bare Mo(110) slab, reaction Hhfac → C5HF6O2* + H* (by C-H scission; Hhfac = hexafluoroacetylacetone (enol)), slab cell with a surface area of 1.12 nm² by r2SCAN+rVV10 -> Bader net atomic charge of the reacting Mo at the saddle point 0.40 e, Bader net atomic charge of the reacting C at the saddle point -0.45 e, Bader net atomic charge of the reacting H at the saddle point -0.14 e